First-principles data

Crystal & Space group & System & Method & Remark & Result \\
\hline
Hf2Pd & - & (100) thin film, about 8 Å thick, with Hg for the outermost Pd & PBEsol & - & E_vac − EF 3.52 eV \\
IrNiCuAl3 & P4mm & (110) face, 4.2 Å film & r2SCAN & - & DOS near EF (about ±0.2 eV) 0.463 states/eV per atom \\
RuTe2 & Pa-3 & Bi substituting for Ru, 1 in 8 & PET-OMat-S (machine-learned potential) & - & substitution energy 2.24 eV \\
KLaIrO4 & I4mm & N replacing O (next to 1 Ir), 25% N & PBEsol & doubtful & DOS near EF (about ±0.4 eV) 0.759 states/eV per atom \\